Relaxed structures from a DFT study of a Si vacancy near the interface of SiO2 on Si(111)

They can include metastable forms and reference structures, such as a clean host or a free molecule. Learned potentials proposed many of the starting structures, and made any amorphous part.

A periodic cell (H6O85Si181, net moment 2 μB), relaxed in HSE06:
272
Lattice="11.5491 0 0 0 13.3358 0 -0.2515 0.7446 30.4363" pbc="T T T"
Si 9.526 3.601 0.581
Si 7.579 0.188 0.662
Si 11.414 0.26 0.709
Si 1.958 3.431 0.72
Si 0.016 6.879 0.742
Si 9.551 10.229 0.681
Si 1.824 10.26 0.743
Si 5.582 10.317 0.677
Si 3.761 0.374 0.784
Si 5.661 3.579 0.847
Si 3.751 6.911 0.752
Si 7.607 6.837 0.881
Si 7.63 2.442 1.424
Si 11.453 2.489 1.44
Si 7.556 9.149 1.377
Si 1.884 5.694 1.486
Si 9.598 5.781 1.509
Si 3.731 9.136 1.523
Si 11.464 9.117 1.502
Si 9.512 12.447 1.48
Si 1.827 12.506 1.452
Si 5.645 12.499 1.513
Si 5.646 5.792 1.617
Si 3.8 2.479 1.765
Si 7.618 2.444 3.811
Si 11.447 2.469 3.824
Si 7.582 9.13 3.776
Si 1.818 12.477 3.828
Si 9.515 12.453 3.839
Si 1.841 5.745 3.857
Si 9.56 5.769 3.865
Si 3.747 9.126 3.873
Si 11.445 9.119 3.856
Si 5.657 12.469 3.868
Si 5.649 5.783 3.956
Si 3.756 2.46 4.057
Si 9.53 1.342 4.626
Si 7.614 4.663 4.636
Si 1.819 7.988 4.621
Si 9.504 8.011 4.607
Si 7.586 11.337 4.616
Si 3.728 11.355 4.647
Si 11.445 11.353 4.628
Si 1.79 1.339 4.685
Si 5.708 1.337 4.686
Si 11.463 4.662 4.675
Si 5.677 8.027 4.654
Si 3.725 4.684 4.769
Si 1.788 1.331 7.046
Si 5.686 1.33 7.029
Si 9.52 1.339 6.994
Si 7.605 4.664 7
Si 11.446 4.663 7.03
Si 1.819 7.998 6.98
Si 5.674 8.016 7.009
Si 9.511 8.002 6.976
Si 3.733 11.347 7.007
Si 7.593 11.33 6.977
Si 11.437 11.352 6.992
Si 3.701 4.666 7.109
Si 3.737 0.233 7.803
Si 7.603 0.209 7.782
Si 11.416 0.227 7.835
Si 5.668 3.563 7.778
Si 9.523 3.55 7.809
Si 3.74 6.907 7.802
Si 7.592 6.89 7.787
Si 11.442 6.899 7.777
Si 1.801 10.221 7.768
Si 5.665 10.239 7.786
Si 9.518 10.222 7.765
Si 1.763 3.53 7.9
Si 5.652 3.566 10.116
Si 3.739 6.892 10.147
Si 7.594 6.889 10.15
Si 11.455 6.899 10.138
Si 1.796 10.218 10.123
Si 5.669 10.234 10.141
Si 9.522 10.215 10.126
Si 7.59 13.543 10.13
Si 9.51 3.55 10.173
Si 3.734 13.569 10.168
Si 11.402 13.555 10.206
Si 1.715 3.507 10.287
Si 7.572 2.436 10.88
Si 3.733 2.476 10.927
Si 1.819 5.769 10.946
Si 5.658 5.772 10.928
Si 9.534 5.792 10.915
Si 3.729 9.124 10.895
Si 7.602 9.121 10.913
Si 1.8 12.434 10.916
Si 5.665 12.453 10.941
Si 11.431 9.11 10.96
Si 9.483 12.424 10.954
Si 11.294 2.376 11.179
Si 7.56 2.476 13.198
Si 3.735 9.134 13.231
Si 3.75 2.511 13.266
Si 1.845 5.768 13.297
Si 5.662 5.769 13.284
Si 9.572 5.812 13.261
Si -0.111 9.108 13.337
Si 7.623 9.121 13.265
Si 1.812 12.434 13.26
Si 9.485 12.374 13.296
Si 5.682 12.467 13.302
Si 11.222 2.337 13.676
Si 1.825 1.344 13.939
Si 7.65 4.678 13.943
Si 5.673 8.023 13.943
Si 5.677 1.381 14.042
Si 3.75 11.343 14.045
Si -0.088 4.664 14.09
Si 1.849 7.999 14.064
Si 11.426 11.351 14.081
Si 3.752 4.701 14.199
Si 9.503 7.998 14.151
Si 7.565 11.312 14.151
Si 9.908 1.569 15.976
Si 2.101 1.35 16.204
Si 7.738 4.671 16.251
Si 5.733 8.068 16.253
Si 5.84 1.423 16.376
Si 0.046 4.785 16.41
Si 1.919 8.066 16.408
Si -0.131 11.405 16.431
Si 3.776 11.358 16.394
Si 9.508 7.972 16.548
Si 7.606 11.359 16.539
Si 3.811 4.752 16.635
Si 7.894 13.714 16.855
Si 0.157 13.69 16.994
Si 7.479 6.808 17.148
Si 1.796 10.298 17.113
Si 3.957 13.575 17.103
Si 1.862 3.479 17.185
Si 5.843 3.659 17.153
Si 9.693 3.696 17.174
Si 0.005 6.983 17.199
Si 3.894 7.079 17.3
Si 5.608 10.185 17.266
Si 9.532 10.208 17.29
O 8.127 0.63 18.471
O 0.393 0.596 18.621
H 3.908 13.585 18.584
O 6.907 6.493 18.685
O 1.64 10.289 18.741
O 1.535 3.047 18.762
O 9.743 3.82 18.836
O 6.132 3.898 18.766
O 4.165 7.47 18.902
O 5.294 9.868 18.875
O 9.568 10.052 18.94
Si 0.235 6.798 19.512
Si 1.151 1.685 19.555
Si 6.574 5.2 19.631
H 1.312 5.84 19.849
Si 4.582 8.75 19.842
O 10.351 6.167 20.034
O 7.995 11.813 20.023
Si 8.162 13.42 19.983
O 0.648 8.256 20.148
Si 9.547 4.751 20.169
Si 1.643 9.546 20.167
O 2.48 1.083 20.257
Si 8.914 10.516 20.342
O 7.963 4.931 20.396
O 3.187 9.218 20.514
O 9.568 13.818 20.604
O 5.346 5.413 20.674
O 0.148 1.96 20.783
O 7.027 0.759 20.876
O 8.01 9.364 21.011
O 5.589 8.5 21.108
O 1.131 10.619 21.247
O 10.063 10.859 21.405
O 4.695 1.46 21.506
O 10.043 4.056 21.519
Si 10.743 0.924 21.576
Si 3.112 1.494 21.685
Si 6.759 9.184 22.021
Si -0.081 11.315 22.03
O -0.004 12.926 21.982
Si 6.085 0.996 22.142
O 2.671 2.993 22.112
Si 5.221 5.546 22.282
O 1.448 6.849 22.597
O 6.307 10.611 22.611
O 6.681 6.084 22.691
O 10.209 1.793 22.837
O 3.998 6.51 22.764
Si 10.471 3.4 22.913
O 2.643 13.823 22.871
H 0.641 7.202 22.969
O 6.688 2.108 23.142
O 5.109 4.141 23.072
O 5.858 13.045 23.055
O 0.452 3.708 23.209
O 7.199 8.403 23.39
Si 1.997 3.482 23.504
Si 2.615 6.391 23.623
O 0.004 10.836 23.558
Si 6.107 11.662 23.807
Si 7.065 6.916 24.004
Si 6.035 3.259 24.056
O 2.563 4.854 24.079
O 9.72 4.054 24.162
Si 2.228 0.777 24.417
O 2.266 2.369 24.641
O 8.432 6.334 24.669
O 4.826 11.29 24.701
O 0.72 13.645 24.685
O 7.235 4.046 24.769
O 7.363 11.787 24.834
O 2.321 10.944 24.925
H 9.843 13.074 24.891
O 2.399 7.185 25.027
Si 0.745 10.614 24.965
Si 8.637 4.764 25.086
O 5.827 6.711 25.051
O 5.094 2.721 25.265
O 0.62 9.058 25.32
O 3.258 13.347 25.395
Si 3.55 11.764 25.556
Si 11.096 13.075 25.642
Si 1.481 7.953 26.113
O 0.034 11.574 26.051
Si 7.548 11.97 26.435
O 9.055 4.623 26.641
Si 5.711 6.253 26.607
Si 5.067 3.182 26.823
O 5.693 4.671 26.892
O 8.938 11.277 26.895
O 7.525 13.525 26.857
O 0.342 7.139 26.956
O 10.922 13.975 26.959
O 3.791 11.47 27.132
O 7.037 6.896 27.221
O 2.462 8.586 27.233
O 6.368 11.232 27.222
O 4.361 6.804 27.264
O 3.613 3.208 27.507
O 5.924 2.124 27.678
O 8.487 2.385 27.849
O 10.922 3.149 27.84
O 10.616 9.356 27.809
Si 9.404 3.695 27.921
Si 7.292 1.338 27.966
O 1.537 1.74 27.955
Si 3.768 8.077 28.036
O 4.883 9.233 28.012
Si 5.022 10.836 27.976
Si -0.06 1.647 28.067
O 9.475 7.023 28.104
Si 10.905 7.773 28.083
Si 9.278 10.235 28.08
O 8.046 9.185 28.182
Si 7.969 7.578 28.305
Si 2.694 2.598 28.677
O 9.196 4.418 29.359
O 7.26 0.735 29.461
O 11.055 1.056 29.504
O 0.001 7.598 29.546
O 3.421 7.666 29.546
O 9.402 11.043 29.47
O 5.081 11.341 29.502
O 3.513 1.555 29.62
O 2.03 3.802 29.564
O 7.298 7.229 29.713
H 1.584 10.968 29.688
H 5.255 4.343 29.802

A periodic cell (H6O85Si181, charge -1, net moment 1 μB), relaxed in HSE06:
272
Lattice="11.5491 0 0 0 13.3358 0 -0.2515 0.7446 30.4363" pbc="T T T"
Si 9.533 3.616 0.571
Si 7.596 0.204 0.664
Si 11.43 0.279 0.705
Si 1.95 3.453 0.748
Si 0.022 6.896 0.74
Si 3.749 6.927 0.744
Si 1.839 10.273 0.746
Si 5.591 10.329 0.695
Si 9.574 10.252 0.688
Si 3.766 0.39 0.795
Si 5.665 3.594 0.842
Si 7.613 6.847 0.863
Si 7.637 2.461 1.418
Si 7.575 9.161 1.362
Si 11.451 2.505 1.45
Si 1.889 5.716 1.499
Si 9.605 5.797 1.501
Si 3.74 9.146 1.533
Si 11.479 9.13 1.509
Si 1.837 12.518 1.457
Si 5.658 12.518 1.513
Si 9.529 12.468 1.483
Si 5.652 5.812 1.598
Si 3.805 2.499 1.767
Si 7.631 2.464 3.803
Si 11.456 2.489 3.829
Si 7.602 9.143 3.761
Si 1.831 12.492 3.829
Si 9.532 12.472 3.839
Si 1.862 5.766 3.867
Si 5.672 5.808 3.932
Si 9.577 5.791 3.857
Si 3.761 9.141 3.88
Si 11.465 9.132 3.861
Si 5.671 12.488 3.865
Si 3.768 2.482 4.053
Si 9.541 1.361 4.622
Si 7.631 4.686 4.623
Si 1.838 8.005 4.636
Si 5.698 8.045 4.649
Si 9.52 8.03 4.612
Si 7.602 11.348 4.6
Si 3.743 11.373 4.647
Si 11.46 11.366 4.628
Si 1.803 1.357 4.679
Si 5.718 1.36 4.674
Si 11.478 4.686 4.672
Si 3.763 4.708 4.756
Si 1.805 1.353 7.035
Si 5.695 1.351 7.011
Si 9.533 1.357 6.982
Si 7.633 4.687 6.985
Si 11.472 4.689 7.023
Si 1.844 8.011 6.994
Si 5.7 8.034 7.006
Si 9.531 8.029 6.985
Si 7.607 11.339 6.956
Si 3.748 11.366 7.007
Si 11.454 11.367 6.989
Si 3.765 4.689 7.088
Si 7.606 0.219 7.732
Si 11.431 0.242 7.819
Si 3.749 0.253 7.799
Si 1.824 3.572 7.837
Si 5.72 3.571 7.793
Si 9.544 3.572 7.789
Si 3.775 6.921 7.806
Si 7.616 6.909 7.792
Si 11.46 6.922 7.788
Si 1.818 10.237 7.773
Si 5.681 10.255 7.781
Si 9.53 10.253 7.776
Si 5.733 3.552 10.141
Si 9.55 3.553 10.143
Si 1.807 10.234 10.129
Si 5.68 10.25 10.137
Si 9.524 10.263 10.143
Si 7.583 13.546 10.061
Si 3.738 0.251 10.164
Si 11.405 0.253 10.179
Si 1.805 3.563 10.193
Si -0.079 6.924 10.151
Si 3.783 6.9 10.155
Si 7.623 6.903 10.158
Si 7.649 2.389 10.91
Si 3.78 2.501 10.909
Si 1.851 5.801 10.935
Si 5.704 5.761 10.939
Si 9.558 5.788 10.916
Si 3.746 9.133 10.891
Si 7.613 9.141 10.92
Si 1.792 12.455 10.904
Si 5.667 12.466 10.935
Si 11.427 2.455 11.038
Si 11.426 9.146 10.963
Si 9.46 12.485 10.956
Si 7.912 1.995 13.227
Si 3.83 2.542 13.25
Si 3.762 9.1 13.228
Si 5.808 5.645 13.294
Si 1.874 5.841 13.289
Si 9.605 5.768 13.265
Si 7.63 9.169 13.276
Si 11.357 9.261 13.336
Si 1.753 12.463 13.25
Si 5.598 12.455 13.305
Si 9.215 12.864 13.288
Si 11.331 2.399 13.421
Si 1.873 1.391 13.863
Si 7.821 4.384 13.936
Si 5.729 7.958 13.931
Si 5.756 1.367 13.999
Si -0.011 4.663 14.048
Si 1.808 8.088 14.035
Si 3.681 11.313 14.031
Si 11.22 11.613 14.047
Si 9.491 7.994 14.13
Si 7.531 11.39 14.148
Si 3.799 4.738 14.182
Si 1.974 1.348 16.143
Si 7.755 4.603 16.246
Si 5.723 8.047 16.241
Si 5.771 1.402 16.342
Si 9.72 1.486 16.298
Si 0.001 4.726 16.394
Si 1.894 8.057 16.382
Si 3.726 11.349 16.38
Si 11.344 11.434 16.399
Si 9.482 7.963 16.525
Si 3.805 4.741 16.623
Si 7.56 11.382 16.56
Si 3.852 13.593 17.03
Si 5.831 3.632 17.145
Si 7.469 6.765 17.113
Si 1.728 10.291 17.054
Si 0.073 13.683 17.069
Si 7.742 13.711 17.074
Si 1.845 3.465 17.158
Si -0.023 6.955 17.16
Si 5.584 10.18 17.23
Si 9.667 3.637 17.265
Si 3.877 7.069 17.282
Si 9.483 10.198 17.282
H 3.818 13.609 18.512
O 0.56 0.49 18.657
O 7.578 0.581 18.71
O 1.57 3.019 18.744
O 6.924 6.436 18.664
O 1.514 10.259 18.687
O 6.132 3.862 18.766
O 9.774 3.894 18.908
O 4.148 7.476 18.89
O 5.299 9.866 18.851
O 9.533 10 18.937
Si 0.176 6.805 19.481
Si 1.222 1.659 19.552
Si 6.572 5.163 19.629
H 1.192 5.786 19.844
Si 4.571 8.765 19.813
O 10.264 6.279 20.032
Si 1.619 9.571 20.124
O 7.976 11.732 20.095
Si 8.074 13.341 20.112
Si 9.536 4.825 20.213
O 0.719 8.199 20.214
O 2.56 1.113 20.28
O 7.94 4.914 20.448
Si 8.9 10.437 20.356
O 9.584 13.802 20.385
O 3.171 9.272 20.456
O 0.168 1.936 20.743
O 5.332 5.391 20.665
O 7.993 9.292 21.04
O 5.54 8.526 21.114
O 1.118 10.639 21.214
O 7.191 0.573 21.305
O 10.06 10.77 21.411
Si 10.687 0.916 21.455
O 4.768 1.44 21.564
O 10.129 4.183 21.553
Si 3.173 1.495 21.711
H 1.377 7.294 21.896
O -0.1 12.918 21.95
Si 6.723 9.181 22.033
Si -0.105 11.306 22.012
O 2.714 2.986 22.153
Si 5.203 5.529 22.271
Si 6.064 0.929 22.357
O 6.311 10.635 22.611
O 10.066 1.795 22.673
O 6.651 6.1 22.68
O 1.312 6.73 22.67
O 3.957 6.468 22.756
Si 10.446 3.369 22.891
O 2.667 13.804 22.866
O 5.122 4.128 23.075
O 0.433 3.483 23.279
O 5.657 13.013 23.262
O 6.636 2.047 23.357
O 7.121 8.412 23.424
Si 1.995 3.42 23.543
O 0.018 10.849 23.542
Si 2.562 6.352 23.608
Si 6.062 11.596 23.875
Si 7.04 6.907 24.005
Si 6.003 3.294 24.136
O 9.686 4.006 24.15
O 2.479 4.828 24.102
Si 2.275 0.735 24.42
O 8.429 6.34 24.64
O 2.348 2.322 24.674
O 0.756 13.629 24.685
O 7.216 4.088 24.814
O 4.824 11.11 24.783
O 2.304 10.909 24.941
O 7.343 11.756 24.868
H 9.862 13.118 24.881
O 2.399 7.177 25.005
Si 0.724 10.599 24.958
Si 8.645 4.776 25.074
O 5.815 6.657 25.058
O 0.591 9.05 25.324
O 5.038 2.843 25.352
O 3.305 13.277 25.375
Si 3.548 11.691 25.58
Si 11.114 13.083 25.632
O 0.012 11.569 26.037
Si 1.474 7.943 26.083
Si 7.538 11.975 26.462
O 9.082 4.655 26.628
Si 5.733 6.277 26.634
Si 5.083 3.251 26.915
O 8.936 11.298 26.918
O 7.511 13.538 26.858
O 5.774 4.712 27.016
O 0.348 7.137 26.958
O 10.956 13.977 26.956
O 7.044 7.007 27.185
O 2.466 8.583 27.198
O 3.767 11.452 27.169
O 4.368 6.807 27.276
O 6.362 11.249 27.266
O 3.631 3.304 27.593
O 5.917 2.135 27.719
O 8.482 2.411 27.813
O 10.926 3.156 27.82
O 10.63 9.373 27.808
O 1.559 1.779 27.938
Si 9.412 3.712 27.902
Si 7.297 1.355 27.968
Si 3.755 8.082 28.029
O 4.88 9.232 28.034
Si 5.012 10.835 28.004
Si -0.038 1.664 28.056
O 9.479 7.049 28.098
Si 10.916 7.787 28.077
Si 9.308 10.265 28.102
Si 7.981 7.617 28.308
O 8.071 9.227 28.252
Si 2.687 2.636 28.707
O 9.209 4.425 29.347
O 7.301 0.75 29.461
O 11.086 1.08 29.499
O 0.008 7.612 29.543
O 3.386 7.681 29.538
O 9.462 11.086 29.479
O 5.064 11.348 29.524
O 3.501 1.577 29.633
O 1.992 3.819 29.59
O 7.299 7.218 29.698
H 1.6 10.978 29.691
H 5.257 4.354 29.797

A periodic cell (H6O85Si181, charge -2), relaxed in HSE06:
272
Lattice="11.5491 0 0 0 13.3358 0 -0.2515 0.7446 30.4363" pbc="T T T"
Si 9.546 3.624 0.566
Si 7.606 0.214 0.661
Si 11.445 0.293 0.705
Si 0.03 6.908 0.741
Si 3.757 6.94 0.739
Si 1.853 10.286 0.744
Si 5.603 10.342 0.7
Si 9.59 10.267 0.684
Si 3.777 0.402 0.8
Si 1.956 3.465 0.761
Si 5.677 3.606 0.838
Si 7.623 6.86 0.856
Si 7.65 2.472 1.413
Si 7.59 9.175 1.359
Si 11.461 2.516 1.459
Si 1.9 5.731 1.501
Si 9.614 5.808 1.495
Si 11.493 9.143 1.508
Si 3.753 9.158 1.536
Si 1.849 12.53 1.46
Si 5.67 12.531 1.518
Si 9.542 12.482 1.48
Si 5.663 5.827 1.587
Si 3.819 2.512 1.77
Si 7.649 2.477 3.801
Si 11.474 2.502 3.835
Si 7.621 9.161 3.761
Si 1.849 12.506 3.831
Si 9.55 12.486 3.837
Si 1.885 5.78 3.869
Si 5.692 5.828 3.918
Si 9.594 5.805 3.853
Si 11.483 9.145 3.859
Si 3.779 9.155 3.882
Si 5.69 12.504 3.871
Si 3.79 2.496 4.056
Si 9.558 1.374 4.625
Si 7.645 4.702 4.614
Si 1.857 8.019 4.638
Si 9.538 8.044 4.61
Si 5.718 8.062 4.648
Si 7.622 11.365 4.606
Si 11.477 11.378 4.627
Si 1.824 1.371 4.68
Si 5.74 1.375 4.682
Si 11.499 4.703 4.668
Si 3.761 11.388 4.65
Si 3.795 4.725 4.751
Si 1.83 1.368 7.035
Si 5.723 1.365 7.021
Si 9.554 1.373 6.982
Si -0.047 4.707 7.016
Si 7.652 4.704 6.975
Si 1.867 8.026 6.995
Si 9.552 8.044 6.983
Si 5.723 8.053 7.005
Si 3.769 11.383 7.01
Si 7.63 11.36 6.964
Si 11.474 11.381 6.986
Si 3.815 4.706 7.08
Si 7.633 0.239 7.753
Si 3.774 0.269 7.805
Si 11.453 0.255 7.815
Si 1.872 3.598 7.807
Si 5.759 3.58 7.821
Si 9.565 3.597 7.768
Si 3.801 6.936 7.805
Si 7.636 6.924 7.79
Si 11.483 6.938 7.785
Si 1.839 10.252 7.772
Si 5.704 10.274 7.784
Si 9.551 10.266 7.779
Si 1.88 3.596 10.148
Si 9.584 3.575 10.11
Si -0.055 6.939 10.149
Si 1.829 10.252 10.128
Si 5.704 10.273 10.142
Si 9.549 10.284 10.145
Si 7.621 13.575 10.086
Si 3.766 0.269 10.172
Si 11.429 0.281 10.171
Si 5.809 3.543 10.181
Si 3.814 6.916 10.155
Si 7.646 6.92 10.157
Si -0.047 2.516 10.943
Si 3.828 2.519 10.921
Si 1.88 5.82 10.927
Si 5.733 5.766 10.941
Si 9.58 5.802 10.906
Si 3.769 9.149 10.887
Si 7.634 9.159 10.921
Si 1.81 12.475 10.899
Si 5.699 12.489 10.944
Si 7.74 2.396 10.995
Si 11.448 9.16 10.959
Si 9.49 12.499 10.975
Si 3.77 9.123 13.226
Si 1.75 12.495 13.245
Si 8.213 1.975 13.33
Si 11.188 2.427 13.264
Si 3.848 2.516 13.268
Si 5.83 5.64 13.296
Si 1.888 5.845 13.287
Si 9.622 5.796 13.257
Si 7.627 9.175 13.28
Si 11.371 9.272 13.333
Si 5.63 12.493 13.314
Si 9.229 12.853 13.321
Si 1.776 1.443 13.8
Si 7.859 4.393 13.934
Si 5.729 7.957 13.923
Si 5.884 1.409 13.982
Si -0.006 4.648 13.99
Si 1.817 8.097 14.034
Si 3.696 11.351 14.007
Si 11.231 11.611 14.047
Si 9.497 8.012 14.116
Si 3.811 4.727 14.165
Si 7.537 11.384 14.16
Si 1.868 1.352 16.087
Si 7.743 4.609 16.24
Si 5.695 8.045 16.234
Si 5.735 1.397 16.33
Si 9.547 1.444 16.339
Si -0.045 4.69 16.347
Si 1.86 8.06 16.389
Si 3.707 11.361 16.352
Si 11.316 11.439 16.4
Si 9.465 7.964 16.509
Si 3.781 4.731 16.605
Si 7.525 11.386 16.578
Si 1.713 10.311 17.047
Si 3.773 13.62 16.962
Si 1.808 3.458 17.126
Si 5.812 3.628 17.123
Si 7.449 6.769 17.097
Si -0.056 6.917 17.133
Si -0.035 13.704 17.051
Si 5.553 10.177 17.224
Si 7.649 13.7 17.191
Si 9.627 3.598 17.265
Si 3.847 7.057 17.266
Si 9.453 10.195 17.273
H 3.718 13.652 18.443
O 0.523 0.489 18.63
O 1.554 3.013 18.724
O 6.128 3.866 18.747
O 6.919 6.449 18.66
O 1.58 10.344 18.687
O 7.365 0.506 18.826
O 5.262 9.857 18.848
O 9.787 3.922 18.902
O 4.138 7.453 18.878
O 9.505 9.991 18.933
Si 1.195 1.651 19.518
Si 0.161 6.84 19.461
Si 6.572 5.165 19.605
H 1.207 5.865 19.849
Si 4.538 8.745 19.8
O 10.264 6.3 20.058
O 0.607 8.299 20.088
Si 1.603 9.586 20.097
Si 9.534 4.845 20.202
O 7.968 11.694 20.17
Si 8.014 13.302 20.171
O 2.534 1.103 20.258
O 7.935 4.92 20.439
Si 8.895 10.394 20.364
O 9.526 13.818 20.354
O 3.139 9.231 20.453
O 0.145 1.922 20.722
O 5.33 5.382 20.652
O 7.984 9.248 21.05
O 5.515 8.514 21.109
O 1.128 10.657 21.207
Si 10.647 0.91 21.416
O 10.066 10.697 21.42
O 7.212 13.839 21.44
O 4.758 1.398 21.561
O 10.117 4.201 21.555
Si 3.158 1.471 21.683
O -0.163 12.904 21.927
Si 6.701 9.158 22.024
Si -0.113 11.293 21.991
O 2.712 2.965 22.137
Si 5.204 5.506 22.252
Si 6.02 0.881 22.405
O 10.043 1.791 22.648
O 1.418 6.809 22.57
O 6.297 10.611 22.619
O 6.648 6.074 22.677
O 3.962 6.437 22.76
O 2.64 13.784 22.841
Si 10.434 3.358 22.869
H 0.61 7.188 22.913
O 5.125 4.101 23.053
O 0.423 3.472 23.261
O 5.567 12.968 23.295
O 6.568 1.99 23.43
O 7.098 8.393 23.424
Si 1.987 3.398 23.52
O 0.022 10.847 23.531
Si 2.57 6.339 23.602
Si 6.034 11.561 23.885
Si 7.029 6.887 23.996
Si 5.975 3.286 24.149
O 9.686 3.991 24.145
O 2.467 4.81 24.078
Si 2.266 0.713 24.396
O 8.424 6.322 24.629
O 2.334 2.3 24.654
O 0.752 13.6 24.676
O 7.21 4.064 24.81
O 4.817 11.053 24.814
Si 0.716 10.588 24.946
O 7.324 11.753 24.866
H 9.853 13.12 24.894
O 2.371 7.152 25.003
O 2.296 10.884 24.961
Si 8.637 4.756 25.065
O 5.81 6.631 25.057
O 0.582 9.027 25.29
O 3.303 13.255 25.348
O 4.995 2.902 25.374
Si 3.543 11.673 25.586
Si 11.112 13.068 25.633
O -0.004 11.547 26.03
Si 1.471 7.942 26.084
Si 7.53 11.983 26.457
O 9.078 4.652 26.62
Si 5.74 6.288 26.64
O 7.508 13.547 26.848
Si 5.086 3.281 26.939
O 8.931 11.309 26.912
O 0.346 7.144 26.96
O 10.982 13.962 26.961
O 5.802 4.731 27.051
O 7.042 7.05 27.169
O 2.469 8.592 27.183
O 3.759 11.467 27.18
O 4.369 6.819 27.27
O 6.358 11.264 27.272
O 3.64 3.345 27.626
O 5.919 2.145 27.712
O 8.485 2.412 27.812
O 10.93 3.152 27.791
O 10.631 9.383 27.795
O 1.574 1.798 27.928
Si 9.419 3.711 27.894
Si 7.297 1.36 27.965
Si -0.022 1.668 28.049
Si 3.756 8.094 28.025
O 4.878 9.245 28.027
Si 5.008 10.849 28.01
O 9.476 7.063 28.086
Si 10.913 7.799 28.078
Si 9.313 10.283 28.099
Si 7.981 7.637 28.304
O 8.077 9.246 28.259
Si 2.69 2.652 28.719
O 9.231 4.428 29.337
O 7.3 0.752 29.455
O 11.105 1.098 29.496
O 0.008 7.626 29.54
O 3.38 7.697 29.53
O 9.481 11.105 29.472
O 5.065 11.359 29.528
O 3.506 1.587 29.635
O 1.982 3.826 29.599
O 7.3 7.228 29.688
H 1.617 10.991 29.688
H 5.268 4.364 29.793
